DFT results

Calculations on a (100)-cut slab of Ca2 Mg1 Pt2 (~9 Å thick) with r²SCAN yield an E_vac − EF of 3.23 eV.